{"compound": "beta-cristobalite silicon dioxide(110)", "space_group": "I-42d, no. 122", "system": "5.3 Å film", "method": "r²SCAN", "electron affinity [eV]": 2.89, "experiment": "SiO2 (amorphous): electron affinity 0.9 eV (298 K)"}
{"compound": "ScInN2", "system": "(010) slab, about 9 Å thick, with Ga for the outermost Sc", "method": "GGA-PBEsol", "electron affinity [eV]": 4.43}
{"compound": "BiSb5Se3Te6", "space_group": "Cm, no. 8", "system": "free-standing 2D crystal, 1 layer", "method": "LDA", "electron affinity [eV]": 4.36}
{"compound": "Ga2AlP2As(11-20)", "space_group": "P3m1, no. 156", "system": "7.9 Å film", "method": "LDA", "electron affinity [eV]": 4.40}
{"compound": "Mg2SSe(11-20)", "space_group": "P3m1, no. 156", "system": "6.2 Å film", "method": "r2SCAN+D3(BJ)", "electron affinity [eV]": 2.83}
{"compound": "HfO2", "space_group": "P42/nmc", "system": "(100) surface, 19.7 Å film", "method": "r2SCAN+D3(BJ)-ATM", "electron affinity [eV]": 1.58, "experiment": "HfO2 (phase not stated): electron affinity 2.5 eV"}
{"compound": "AlNbAs2Br2", "space_group": "Pm, no. 6", "system": "free-standing 2D crystal, 1 layer", "method": "MS2", "remark": "doubtful", "electron affinity [eV]": 4.98}
{"compound": "TaNbO5", "space_group": "P21/m", "system": "(010) surface, 9.6 Å film", "method": "r2SCAN+D3(BJ)-ATM", "electron affinity [eV]": 3.91}
{"compound": "tetragonal barium tetrafluorostannate", "system": "free-standing 2D crystal, 2 layers", "method": "r2SCAN+D3(BJ)", "electron affinity [eV]": 2.10}
{"compound": "InGaAs2", "space_group": "P3m1", "system": "(11-20) surface, 8.4 Å film", "method": "GGA-PBE", "electron affinity [eV]": 4.00}
{"compound": "CaBaS2(11-20)", "space_group": "R-3m, no. 166", "system": "8.5 Å film", "method": "optB86b-vdW", "electron affinity [eV]": 2.13}
{"compound": "In6P3Sb2As", "space_group": "Cm", "system": "(010) surface, 13.0 Å film", "method": "GGA-PBEsol", "electron affinity [eV]": 4.17}